A surface Ni atom (bonded to 4 Si, and to Cl of the adsorbate; 0.2 Å above the adsorbate-free surface's top heavy atom) beside intact adsorbed TaCl5 on bare NiSi(010), in the setting Pnma, whose b is the shortest axis (coverage 0.89 per nm²) was studied in r2SCAN+rVV10 (remark: the thin slab distorts; the surface is metastable, as it has a lower form; at best metastable, as a reacted form is lower), where its minimum bond distance r_min(Ni–Si) equals 2.26 Å, its max. Ni-Si bond distance equals 2.35 Å and its Ni–Cl bond length to the adsorbate equals 2.31 Å.